Calculations on an O atom (bonded to 3 In and 1 Zn; 2.87 Å from the defect) at an O vacancy holding one H (charge +1; as H on metal; the missing O was bonded to 4 In; nearest metals In at 2.1 Å, In at 2.2 Å, In at 2.3 Å, In at 2.8 Å and In at 3.8 Å) in amorphous oxide with a metal composition of In:Ga:Zn = 4:1:1 with HSE06 on r²SCAN geometries (remark: such values missed their lab check; a learned potential made the glass) yield a quadrupole coupling C_Q of ¹⁷O of 2.99 MHz.
With LAK on r²SCAN geometries, we obtain for an O atom (bonded to 2 In and 2 Zn at 1.95 to 2.19 Å) in indium zinc oxide (amorphous, 1 In per 2 Zn) (quenched structure 4, no defects) (remark: such values missed their lab check; a learned potential made the glass) a quadrupole coupling C_Q of ¹⁷O of 4.54 MHz.
With LAK on r²SCAN geometries, we obtain for an O atom (bonded to 3 Ga and 1 Zn; 3.92 Å from the defect) at interstitial H (charge -1; as H on metal; nearest metals Ga at 1.6 Å, Zn at 1.9 Å, Ga at 3.0 Å, Ga at 3.2 Å and Ga at 3.2 Å) in amorphous Ga-Zn oxide (Ga:Zn = 5:1) (remark: such values missed their lab check; a learned potential made the glass; usually not the lowest form at this charge; the sign means little, as η is near 1) a quadrupole coupling C_Q of ¹⁷O of 1.65 MHz.
With HSE06 on r²SCAN geometries, we obtain for an O atom (bonded to 3 In and 1 Zn; 3.60 Å from the defect) at an O vacancy (charge +2; the missing O was bonded to 4 In; nearest metals In at 2.2 Å, In at 2.3 Å, In at 2.4 Å, In at 2.8 Å and Zn at 3.2 Å) in indium zinc oxide (amorphous, 1 In per 1 Zn) (remark: such values missed their lab check; a learned potential made the glass) a quadrupole coupling C_Q of ¹⁷O of 2.50 MHz.
Calculations on an O atom (bonded to 4 In; 3.86 Å from the defect) at an O vacancy (charge 0; the missing O was bonded to 2 In and 1 Ga; nearest metals In at 1.9 Å, In at 2.1 Å, Ga at 2.2 Å, In at 3.6 Å and In at 3.6 Å) in indium gallium oxide (amorphous, 2 In per 1 Ga) with LAK on r²SCAN geometries (remark: such values missed their lab check; a learned potential made the glass; it may ionize in a larger cell; the sign means little, as η is near 1) yield a quadrupole coupling C_Q of ¹⁷O of 1.62 MHz.
With HSE06 on r²SCAN geometries, we obtain for an O atom (bonded to 2 In and 2 Zn; 3.31 Å from the defect) at an O vacancy (charge +2; the missing O was bonded to 2 Ga and 1 Zn; nearest metals Ga at 1.8 Å, Zn at 1.9 Å, Ga at 2.7 Å, In at 3.1 Å and Zn at 3.1 Å) in amorphous oxide with a metal composition of In:Ga:Zn = 1:3:6 (remark: such values missed their lab check; a learned potential made the glass) a quadrupole coupling C_Q of ¹⁷O of 3.80 MHz.
Calculations on an O atom (bonded to 1 In and 2 Ga; 2.96 Å from the defect) at an O vacancy holding one H (charge -1; as H on metal; the missing O was bonded to 1 In and 2 Ga; nearest metals Ga at 1.9 Å, Ga at 1.9 Å, Zn at 3.0 Å, Ga at 3.1 Å and Ga at 3.2 Å) in amorphous oxide with a metal composition of In:Ga:Zn = 1:2:1 with r²SCAN (remark: such values missed their lab check; a learned potential made the glass; it may ionize in a larger cell; metals trap two of the electrons, and in HSE06 such forms are almost never as stable as charge +1; includes a lasting rearrangement of the glass) yield a quadrupole coupling C_Q of ¹⁷O of 6.06 MHz and a field-gradient asymmetry η of 0.35.
With r²SCAN, we obtain for an O atom (bonded to 3 Ga; 3.43 Å from the defect) at an O vacancy holding two H (charge +2; as one H on metal and a hydroxyl; the missing O was bonded to 2 In and 2 Ga; nearest metals Ga at 1.9 Å, Ga at 2.4 Å, In at 2.5 Å, In at 3.0 Å and In at 3.4 Å) in amorphous oxide with a metal composition of In:Ga:Zn = 2:3:1 (remark: such values missed their lab check; a learned potential made the glass) a quadrupole coupling C_Q of ¹⁷O of 4.44 MHz and a field-gradient asymmetry η of 0.45.
Calculations on an O atom (bonded to 3 In and 1 Ga; 3.00 Å from the defect) at an O vacancy (charge +2; the missing O was bonded to 4 In; nearest metals In at 2.5 Å, In at 2.6 Å, In at 2.7 Å, In at 2.8 Å and Ga at 2.9 Å) in indium gallium oxide (amorphous, 3 In per 1 Ga) with LAK on r²SCAN geometries (remark: such values missed their lab check; a learned potential made the glass) yield a quadrupole coupling C_Q of ¹⁷O of 1.39 MHz.
Calculations on an O atom (bonded to 2 In and 2 Zn; 3.75 Å from the defect) at an O vacancy with one H 2.5 Å away (charge -1; as H on metal; the missing O was bonded to 2 In and 2 Zn; the metals nearest to the vacant site are In at 1.6 Å, In at 1.9 Å, In at 2.5 Å, Zn at 2.5 Å and Zn at 2.8 Å) in amorphous In-Ga-Zn oxide (In:Ga:Zn = 5:1:6) with HSE06 on r²SCAN geometries (remark: such values missed their lab check; a learned potential made the glass; it may ionize in a larger cell; metals trap two of the electrons, and in HSE06 such forms are almost never as stable as charge +1; includes a lasting rearrangement of the glass) yield a quadrupole coupling C_Q of ¹⁷O of 3.18 MHz.
Calculations on an O atom (bonded to 1 In, 1 Ga and 1 Zn; 3.30 Å from the defect) at an O vacancy (charge 0; the missing O was bonded to 1 In and 2 Ga; nearest metals Ga at 1.8 Å, In at 1.8 Å, Ga at 2.6 Å, Ga at 3.3 Å and Ga at 3.3 Å) in amorphous In-Ga-Zn oxide (In:Ga:Zn = 1:4:1) with HSE06 on r²SCAN geometries (remark: such values missed their lab check; a learned potential made the glass) yield a quadrupole coupling C_Q of ¹⁷O of 5.34 MHz.
With r²SCAN, we obtain for an O atom (bonded to 1 In and 2 Ga; to 1 In and 3 Ga without the defect; 2.90 Å from the defect) at an O vacancy holding one H (charge -1; as H on metal; the missing O was bonded to 3 Ga; nearest metals Ga at 2.0 Å, Ga at 2.2 Å, Ga at 2.2 Å, Ga at 3.4 Å and In at 3.5 Å) in indium gallium oxide (amorphous, 1 In per 5 Ga) (remark: such values missed their lab check; a learned potential made the glass; it may ionize in a larger cell; metals trap two of the electrons, and in HSE06 such forms are almost never as stable as charge +1) a quadrupole coupling C_Q of ¹⁷O of 3.58 MHz and a field-gradient asymmetry η of 0.77.
With HSE06 on r²SCAN geometries, we obtain for an O atom (bonded to 4 Zn; 2.67 Å from the defect) at an O vacancy (charge +2; the missing O was bonded to 1 Ga and 3 Zn; nearest metals Zn at 2.1 Å, Zn at 2.3 Å, Zn at 2.5 Å, Ga at 3.1 Å and Zn at 3.3 Å) in amorphous Ga-Zn oxide (Ga:Zn = 1:2) (remark: such values missed their lab check; a learned potential made the glass; includes a lasting rearrangement of the glass) a quadrupole coupling C_Q of ¹⁷O of 3.83 MHz.
Calculations on an O atom (of a hydroxyl; neighbours Zn at 2.00 Å (which has 4 O), Zn at 2.01 Å (4 O), Zn at 2.04 Å (4 O); H at 0.975 Å; 0.98 Å from the defect) at interstitial H (charge -1; as a hydroxyl; nearest metals Zn at 2.2 Å, Zn at 2.4 Å, Zn at 2.4 Å, Zn at 2.4 Å and Zn at 2.8 Å) in gallium zinc oxide (amorphous, 1 Ga per 5 Zn) with HSE06 on r²SCAN geometries (remark: such values missed their lab check; a learned potential made the glass; it may ionize in a larger cell; metals trap two of the electrons, and in HSE06 such forms are almost never as stable as charge +1; includes a lasting rearrangement of the glass) yield a quadrupole coupling C_Q of ¹⁷O of -5.69 MHz and a field-gradient asymmetry η of 0.07.
With HSE06 on r²SCAN geometries, we obtain for an O atom (bonded to 1 In and 2 Ga; 3.81 Å from the defect) at interstitial H (charge -1; as H on metal; nearest metals In at 1.7 Å, Ga at 2.7 Å, In at 2.8 Å, Ga at 2.8 Å and Ga at 3.4 Å) in indium gallium oxide (amorphous, 1 In per 1 Ga) (remark: such values missed their lab check; a learned potential made the glass; usually not the lowest form at this charge) a quadrupole coupling C_Q of ¹⁷O of 5.47 MHz.
Calculations on an O atom (bonded to 2 Ga and 1 Zn; 3.55 Å from the defect) at interstitial H (charge -1; as H on metal; nearest metals Zn at 1.6 Å, Zn at 1.7 Å, Ga at 3.2 Å, Ga at 3.2 Å and Ga at 3.5 Å) in gallium zinc oxide (amorphous, 1 Ga per 1 Zn) with r²SCAN (remark: such values missed their lab check; a learned potential made the glass; usually not the lowest form at this charge; includes a lasting rearrangement of the glass) yield a quadrupole coupling C_Q of ¹⁷O of 4.69 MHz and a field-gradient asymmetry η of 0.87.
Calculations on an O atom (bonded to 1 In, 1 Ga and 2 Zn; 3.69 Å from the defect) at an O vacancy (charge +2; the missing O was bonded to 2 In, 1 Ga and 1 Zn; nearest metals Zn at 2.2 Å, In at 2.3 Å, In at 2.3 Å, Ga at 2.9 Å and Ga at 3.2 Å) in amorphous In-Ga-Zn oxide (In:Ga:Zn = 1:3:2) with HSE06 on r²SCAN geometries (remark: such values missed their lab check; a learned potential made the glass) yield a quadrupole coupling C_Q of ¹⁷O of 3.32 MHz.
With LAK on r²SCAN geometries, we obtain for an O atom (bonded to 3 In and 1 Zn; 3.30 Å from the defect) at interstitial H (charge -1; as a hydroxyl; nearest metals In at 2.7 Å, In at 2.7 Å, In at 2.7 Å, In at 2.8 Å and Ga at 3.1 Å) in amorphous In-Ga-Zn oxide (In:Ga:Zn = 3:1:1) (remark: such values missed their lab check; a learned potential made the glass; metals trap two of the electrons, and in HSE06 such forms are almost never as stable as charge +1; includes a lasting rearrangement of the glass) a quadrupole coupling C_Q of ¹⁷O of -1.49 MHz.
Calculations on an O atom (bonded to 1 In and 3 Zn at 1.95 to 2.12 Å) in InGaZnO₄ (amorphous, quench rate = 3 K/ps) (quenched structure 6, no defects) with LAK on r²SCAN geometries (remark: such values missed their lab check; a learned potential made the glass) yield a quadrupole coupling C_Q of ¹⁷O of 1.71 MHz.
With LAK on r²SCAN geometries, we obtain for an O atom (bonded to 3 Ga; 2.97 Å from the defect) at an O vacancy (charge 0; the missing O was bonded to 3 Ga; nearest metals Ga at 1.6 Å, Ga at 1.6 Å, Ga at 2.7 Å, Ga at 3.1 Å and Ga at 3.6 Å) in amorphous form of Ga₂O₃ (remark: such values missed their lab check; a learned potential made the glass) a quadrupole coupling C_Q of ¹⁷O of 4.74 MHz.
Calculations on an O atom (bonded to 1 In and 2 Zn; to 1 In and 3 Zn without the defect; 1.47 Å from the defect) at interstitial H (charge +1; as a hydroxyl; nearest metals Zn at 2.3 Å, Zn at 2.3 Å, Zn at 2.6 Å, Zn at 2.6 Å and Zn at 2.7 Å) in amorphous In-Zn oxide (In:Zn = 1:5) with HSE06 on r²SCAN geometries (remark: such values missed their lab check; a learned potential made the glass) yield a quadrupole coupling C_Q of ¹⁷O of 2.40 MHz.
Calculations on an O atom (bonded to 3 In; 3.81 Å from the defect) at interstitial H (charge +1; as a hydroxyl; nearest metals Zn at 2.3 Å, In at 2.4 Å, In at 2.4 Å, In at 2.6 Å and In at 3.7 Å) in indium zinc oxide (amorphous, 5 In per 1 Zn) with LAK on r²SCAN geometries (remark: such values missed their lab check; a learned potential made the glass) yield a quadrupole coupling C_Q of ¹⁷O of 5.27 MHz.
With r²SCAN, we obtain for an O atom (bonded to 2 In and 2 Ga; 3.11 Å from the defect) at an O vacancy holding one H (charge -1; as H on metal; the missing O was bonded to 1 In, 1 Ga and 1 Zn; nearest metals In at 1.7 Å, Ga at 1.8 Å, Ga at 2.7 Å, Ga at 3.1 Å and In at 3.7 Å) in amorphous oxide with a metal composition of In:Ga:Zn = 3:2:1 (remark: such values missed their lab check; a learned potential made the glass; metals trap two of the electrons, and in HSE06 such forms are almost never as stable as charge +1; includes a lasting rearrangement of the glass) a quadrupole coupling C_Q of ¹⁷O of -2.16 MHz and a field-gradient asymmetry η of 0.50.
With r²SCAN, we obtain for an O atom (bonded to 2 In and 2 Zn; 3.22 Å from the defect) at an O vacancy (charge +2; the missing O was bonded to 3 In and 1 Zn; nearest metals In at 2.3 Å, In at 2.3 Å, In at 2.4 Å, Zn at 2.8 Å and Zn at 3.3 Å) in amorphous oxide with a metal composition of In:Ga:Zn = 2:1:3 (remark: such values missed their lab check; a learned potential made the glass; the sign means little, as η is near 1) a quadrupole coupling C_Q of ¹⁷O of 1.16 MHz and a field-gradient asymmetry η of 0.97.
With HSE06 on r²SCAN geometries, we obtain for an O atom (bonded to 2 Ga and 1 Zn; 2.58 Å from the defect) at an O vacancy (charge +2; the missing O was bonded to 2 Ga and 1 Zn; nearest metals Zn at 1.8 Å, Ga at 2.1 Å, Ga at 2.6 Å, Zn at 3.0 Å and Ga at 3.3 Å) in gallium zinc oxide (amorphous, 2 Ga per 1 Zn) (remark: such values missed their lab check; a learned potential made the glass) a quadrupole coupling C_Q of ¹⁷O of 6.49 MHz.
With r²SCAN, we obtain for an O atom (bonded to 2 In and 2 Zn; 3.01 Å from the defect) at an O vacancy holding one H (charge -1; as H on metal; the missing O was bonded to 2 In and 2 Zn; nearest metals Zn at 1.8 Å, In at 1.8 Å, Zn at 2.3 Å, In at 2.3 Å and Zn at 3.3 Å) in indium zinc oxide (amorphous, 2 In per 1 Zn) (remark: such values missed their lab check; a learned potential made the glass; the structure isn't a minimum in HSE06; it may ionize in a larger cell; metals trap two of the electrons, and in HSE06 such forms are almost never as stable as charge +1) a quadrupole coupling C_Q of ¹⁷O of 2.67 MHz and a field-gradient asymmetry η of 0.12.
Calculations on an O atom (bonded to 2 In and 1 Ga at 1.83 to 2.22 Å) in indium gallium oxide (amorphous, 1 In per 2 Ga) (quenched structure 3, no defects) with LAK on r²SCAN geometries (remark: such values missed their lab check; a learned potential made the glass) yield a quadrupole coupling C_Q of ¹⁷O of 5.13 MHz.
Calculations on an O atom (bonded to 1 In and 3 Zn; 2.69 Å from the defect) at an O vacancy (charge +2; the missing O was bonded to 1 In and 3 Zn; nearest metals Zn at 2.3 Å, Zn at 2.3 Å, Zn at 2.5 Å, In at 2.5 Å and Zn at 3.1 Å) in indium zinc oxide (amorphous, 1 In per 3 Zn) with HSE06 on r²SCAN geometries (remark: such values missed their lab check; a learned potential made the glass; includes a lasting rearrangement of the glass) yield a quadrupole coupling C_Q of ¹⁷O of 3.36 MHz.